Formula, System, Method, Remark, ¹⁷O a_iso [MHz], Principal value of A(¹⁷O) with the smallest magnitude [MHz], Principal ¹⁷O hyperfine coupling constant of intermediate magnitude [MHz], ¹⁷O HFC tensor principal value of greatest magnitude [MHz]
amorphous 3:2:1 indium-gallium-zinc oxide, "O atom (neighbours Ga at 1.85 Å (which has 3 O), Zn at 2.00 Å (4 O), Zn at 2.03 Å (4 O), In at 2.34 Å (6 O); 2.34 Å from the defect) at an O vacancy with one H 3.3 Å away (charge 0; as H on metal; the missing O was bonded to 1 Ga and 3 Zn; the metals nearest to the vacant site are Ga at 1.7 Å, In at 1.9 Å, Zn at 2.2 Å, Ga at 3.3 Å and In at 3.8 Å)", LAK on r2SCAN geometries, not checked against measurements; a learned potential made the glass; this form is never the stable one in HSE06, -52.9, -37.1, -37.6, -84.0
amorphous Ga-Zn oxide (Ga:Zn = 1:1), "O atom (neighbours Ga at 1.84 Å (which has 3 O), Ga at 1.84 Å (4 O), Ga at 1.92 Å (5 O); 3.07 Å from the defect) at an O vacancy (charge +1; the missing O was bonded to 2 Ga and 1 Zn; nearest metals Ga at 1.6 Å, Ga at 2.0 Å, Zn at 2.4 Å, Zn at 3.1 Å and Zn at 3.2 Å)", r2SCAN, not checked against measurements; a learned potential made the glass; this form is never the stable one in HSE06, -45.8, -33.2, -33.9, -70.3
amorphous InGaZnO4 with a low mass density of 4.75 g cm⁻³, "O atom (neighbours In at 2.00 Å (which has 4 O), In at 2.02 Å (4 O); 1.95 Å from the defect) with the most spin in its sphere at an O vacancy holding one H (charge 0; as H on metal; the missing O was bonded to 3 In; nearest metals In at 2.2 Å, In at 2.3 Å, In at 2.4 Å, Zn at 3.2 Å and In at 3.7 Å)", LAK on r2SCAN geometries, not checked against measurements; a learned potential made the glass; it may ionize in a larger cell; this form is never the stable one in HSE06, -48.0, -15.0, -16.0, -112